Computed values

Within r²SCAN+U+rVV10, Cu2SiO3 [Pmmn] is found to have a bulk modulus of 132 GPa. Within r2SCAN meta-GGA, CsCo4Te4 (cesium cobalt telluride) [C2/m, monoclinic] is found to have a formation energy from the elements of -0.20 eV per atom.